{"formula": "gaseous MoO2(OEt)⁻", "case": "singlet, anion of: ethoxodioxomolybdenum", "xc": "ωB97X-D3(BJ)", "Hirshfeld charge on Mo [e]": 0.38, "q_Hirshfeld of each terminal O on the central Mo [e]": -0.52, "Hirshfeld charge on the ethoxy ligand [e]": -0.35}